DFT results

NaPdPS4 (Fmmm), neutral Pd interstitial, 28-atom cell, from the pure elements by DFT (PBEsol) → defect formation energy 0.99 eV
FeRuCoNi (Fmmm) by PET-OMat-S (machine-learned potential) → average volume per atom 11.7 Å^3/atom